Simulation summary

Within DFT-r2SCAN, rhombohedral CsCe12O24 [R-3] is found to have a calculated band gap of 0.00 eV.

Tb6Zr6N11 [C2/m] was studied in DFT-r2SCAN, where its shear modulus equals 131 GPa and its Young's modulus equals 321 GPa.

monoclinic Ga3AsS3 [Pc] was studied in r2SCAN+rVV10, where its volume equals 22.1 Å³/atom.

Within r2SCAN+rVV10, RbSc8Cl8 [R-3m] is found to have a shear modulus of 15 GPa and a Young's modulus of 39 GPa.